Simulation summary

Formula; Symmetry; Case; Method; Volume per atom [Å3/atom]
Sr4As2ClBr; P-1; at 6 GPa; DFT-PBEsol; 26.9